Simulation summary

HSE06+D3 predicts that MgAl2GeO6 (space group P-3m1) has a calculated minimum vertical band gap of 1.699 eV.
HSE06 gives Sn2Cd3SSe4 (space group R3m) (on the lattice of Cd3Zn2SSe4) a calculated minimum vertical band gap of 0.947 eV.
Experiment gives unstrained ZnGeAs2 (chalcopyrite, I-42d) a band gap of 1.15 eV (300 K). r2SCAN gives chalcopyrite zinc germanium arsenide (+3% biaxial strain in the (100) plane) a calculated minimum vertical band gap of 0.206 eV.
LDA+SOC predicts that half-Heusler PbPtHf has a calculated minimum vertical band gap of 0.657 eV.